First-principles data

methylated a-SiO2 representing SiOCH, with surface densities of 2.8 nm⁻² for Si-CH3 and 1.4 nm⁻² for OH, benzotriazole adsorbed, cell footprint 1.45 nm² by transition-state theory on optB88-vdW//r2SCAN+rVV10 (remark: not checked against measurements; one patch of a glass that a learned potential made; the slab may have a lower form) -> activation energy for molecular desorption from the Arrhenius equation at 250 °C 0.95 eV, log10 of the molecular desorption rate constant in s⁻¹ at 150 °C 6.3, log10 of the molecular desorption rate constant in s⁻¹ at 250 °C 8.5, log10 of the molecular desorption rate constant in s⁻¹ at 350 °C 10.0, log10 of the molecular desorption rate constant in s⁻¹ at 450 °C 11.0
low-density a-InGaZnO4 (ρ = 4.75 g/cm³), In atom (neighbours O at 2.05, 2.11, 2.12, 2.16 and 2.23 Å; nearest metal In at 3.28 Å; 4.94 Å from the defect) at an O vacancy (charge +1; the missing O was bonded to 1 In and 2 Zn; nearest metals In at 1.9 Å, Zn at 2.4 Å, Zn at 2.7 Å, Ga at 3.2 Å and Ga at 3.4 Å) by r²SCAN (remark: a learned potential made the glass; this form is never the stable one in HSE06) -> integrated s spin density within the atom's PAW sphere 0.006 electrons, p-electron spin moment of the atom within its PAW sphere 0.000 electrons, d component of the site-projected spin magnetisation (PAW sphere) 0.000 electrons
Cl-covered Si(001)-2×1, reaction SiH4(g) + Cl* → H* + SiH3Cl(g) (exchange with a surface group; the two bonds swap partners) at a surface Si atom, cell cross-section 2.36 nm² parallel to the surface by HSE06-D3(BJ)//r2SCAN+rVV10 (remark: not checked against measurements; includes a rearrangement after desorption) -> overall activation energy, largest rise from any state to a later one, with desorption included 1.53 eV
amorphous Si3N4 network, reaction Si-N + H2S → Si-SH + H-N of one molecule with one Si-N bond, single reaction site chosen for low E_TS and low E_product, 1.65 Å bond, first shell of attacked Si: 4 N, of leaving N: 3 Si, θ at N = 118° and 132° relative to the bond by r2SCAN+rVV10 (remark: a learned potential made the glass; the molecule splits at another bond first; the attacked bond doesn't fully break) -> ZPE correction to ΔE_rxn (relative to the separated gas molecule and glass) 0.22 eV
H2O/2OH defect from one additional water molecule in amorphous In-Ga-Zn-O (cation composition 3:2:1), at a site beside a void where it rests at charge 0 as two hydroxyls, with O bonded to Ga at 1.98 Å, In at 2.23 Å, In at 2.44 Å, and O bonded to Ga at 1.97 Å, In at 2.18 Å, Fermi level at the conduction band minimum, against water vapour by HSE06 (remark: a learned potential made the glass; not checked against measurements, and a related check on crystals missed; without dispersion; one site in one model) -> charged-state formation energy (q = 0) -1.02 eV
gas-phase reaction ZrCl4(OH2) → ZrCl4 + H2O by CCSD(T)//PBE0-D3(BJ) (remark: not checked against measurements) -> ΔH_diss(298 K) of the bond 60.0 kJ/mol
EtNH2 adsorbed on bare Ru(0001), coverage 0.99 per nm², intact by vdW-DF2 (remark: the same calculation in r2SCAN+rVV10 missed its lab check) -> binding energy to the surface (negative if bound) -1.09 eV
Si2Ti (#70), vacancy-mediated gold diffusion, Si-site substitutional–vacancy pair, vacancy also on the Si site, a shortest and c longest axis by r²SCAN (remark: not checked against measurements; activation energies built on it missed their lab check) -> in-plane migration barrier, (001) plane 1.29 eV, upper-bound activation energy for migration in three dimensions 1.36 eV, highest saddle-point energy for solute jumps, relative to the most stable solute–vacancy pair 1.08 eV
dissociation of adsorbed MoO2Cl2 into adsorbed MoO2Cl and Cl on Cl-precovered Mo(110) (5.3 Cl atoms per nm²), 1.12 nm² of surface per periodic cell by harmonic transition-state theory on RPBE//rev-vdW-DF2 (remark: the layer rearranges into a higher form than its reference, and a lower one may exist; may be too fast, as any rise to the separated fragments isn't counted) -> decadic logarithm of the reactive sticking coefficient at 300 °C in the absence of blocking by the layer 0.0
Si2N2O (Cmc21), Cu on Si's site, in its lowest form at each charge by r²SCAN (remark: not checked against measurements) -> trace of the relaxation volume tensor for q = -1, E_F at the VBM 8.5 Å^3, relaxation volume in charge state -1 with the Fermi level at the conduction band minimum -2.1 Å^3
non-polar orthorhombic (Pbcn) HfO2, clamped to the polar phase's (011) plane at +2% biaxial strain, in its own lowest orientation by r2SCAN+rVV10 (remark: not checked against measurements) -> energy above the polar Pca2_1 film 85.6 meV per formula unit
(0001) surface of wurtzite CoO bearing 5.7 bridging OH groups per square nanometre, representing cobalt native oxide, tetrakis(dimethylamido)molybdenum adsorbed, in-plane cell area 1.40 nm², pressure of the gas 10 Pa by transition-state theory on rev-vdW-DF2//r2SCAN+rVV10 (remark: not checked against measurements; an electron probably moves on adsorption; includes a rearrangement of the surface; its electronic state is in doubt; this method nearly closes the oxide's gap) -> log10 of the fractional coverage of physisorbed or chemisorbed intact molecules in equilibrium with the gas at 250 °C, not counting reactions 0.0
gas-phase reaction GaEt3 + H2S → GaEt2(SH) + C2H6 by ωB97M(2)//PBE0-D3(BJ) (remark: not checked against measurements) -> enthalpy of reaction at 298 K -124.8 kJ/mol
B2Ni3Zn (#12), r²SCAN geometry, b < c < a setting by r2SCAN + Boltzmann transport with a constant relaxation time (remark: this method missed its lab check on Hall coefficients for a constant mean free path) -> ordinary Hall coefficient R_0 in the weak-field limit at 295 K, averaged over directions (negative for electron-like carriers) 0.897 ×10⁻¹⁰ m³/C
hydroxylated MgO(111), with 13.1 bridging OH per nm², band of the symmetric Hf-Cl stretch of Cl bonded to Hf (mixed with the motion of the slab's own bonds; one mode per cell) at the reacting site after the step O-H* + HfCl4 → O-HfCl3* + HCl, 0.9 nm² cell by GGA-PBEsol (remark: the product may have lower forms) -> d_avg of the bonds involved in the stretching mode 2.407 Å
otherwise Cl-passivated Si(001)-2×1 surface, reaction SiHCl(g) → SiHCl* (addition to dangling bonds; the Si atom bridges the two sites) at the two atoms of one dimer (bare Ge and bare Ge), cell cross-section 2.36 nm² parallel to the surface by r2SCAN+rVV10 -> length of the shorter of the two newly formed Si–Ge bonds in the product 2.34 Å, Si–Ge bond distance in the final state (FS) for the longer of the two new bonds 2.35 Å
amorphous Al3O3N network, reaction Al-N + H2O → Al-OH + H-N of one molecule with one Al-N bond, at one 1.87 Å bond picked for a low transition state, with the attacked Al bonded to 2 O and 2 N, and the leaving N to 4 Al at angles of 82°, 110° and 156° to the bond, with the molecule beside it, before it reacts by r2SCAN+rVV10 (remark: a learned potential made the glass; other bonds change too) -> Al···N separation of the attacked centre and the leaving atom 1.94 Å, distance between the attacked Al and the O of the molecule 1.99 Å, internuclear distance r from the transferred H to the O of the attacking molecule 0.99 Å, separation between the departing nitrogen and the hydrogen being transferred 2.52 Å
AlN, Ge_Al-v_Al associate, ground-state configuration in each charge state by r²SCAN (remark: not checked against measurements) -> trap level E_t − E_v (0/−) 1.54 eV, shift per unit pressure of the (0/-1) defect level measured from the valence band edge, E_T − E_V 1 meV/GPa, pressure coefficient of the depth of the (0/-1) charge transition level below the conduction band edge 41 meV/GPa
a free-standing (-101) film of 8 cation layers cut from monoclinic (P21/c) ZrO2, with 3 NH3 taken up on each face per 35 Å² cell by r2SCAN+rVV10 (remark: the same calculation in HSE06 missed its lab check; some molecules are loosely bound and turn easily; sensitive to the arrangement of H; the k-mesh can miss a band edge) -> bulk-based ionization potential (IP) of the surface with higher E_vac 4.86 eV, bulk-referenced IP of the surface with the lower vacuum energy 4.39 eV
3C-CSi, Ti_i defect, best-case growth conditions for incorporation, μ_Ti = -1.51 eV with the elemental standard state as zero by r2SCAN with HSE06 band edges (remark: a lower state may be missing; an unsure finite-size correction; not checked against measurements) -> formation energy (charge +4, Fermi level at VBM) 2.77 eV, formation energy (charge +3, Fermi level at VBM) 3.67 eV, formation energy ΔE_f with the Fermi level at the center of the bandgap 7.01 eV
bare RuAl(110), surface Al atom (bonded to 6 Ru and Al, and to O of the adsorbate; 0.1 Å above the adsorbate-free surface's top heavy atom) beside reacted NO (split into N (on Al and Ru) and O (on Al and Ru)), coverage 1.00 per nm² by r2SCAN+rVV10 (remark: other products may be lower) -> minimum Al–Ru bond length 2.54 Å, longest Al–Ru bond 2.66 Å, aluminum–aluminum bond length 2.96 Å, Al(surface)-O(adsorbate) bond distance 1.83 Å
Rh(EtCp) adsorbed on Rh(211) by r2SCAN+rVV10//rev-vdW-DF2 (remark: the same calculation in rev-vdW-DF2 missed its lab check; the slab's lower magnetic state isn't used) -> formation energy referenced to solid Rh and gas-phase CH4 and H2 5.22 eV
the gas-phase dissociative ionization e⁻ + MoOCl4 → MoCl4⁺ + O + 2 e⁻ by PBE0-D3(BJ)//ωB97X-D3(BJ) (remark: not checked against measurements) -> thermochemical onset at 0 K 13.25 eV
pair of neutral Ni and I atoms in vacuum, lowest-energy electronic solution found, head-on encounter, energy as E_CM by scalar-relativistic LDA (remark: not checked against measurements) -> minimum internuclear distance at a collision energy of 1000 eV 0.628 Å, minimum internuclear distance at a collision energy of 3000 eV 0.4523 Å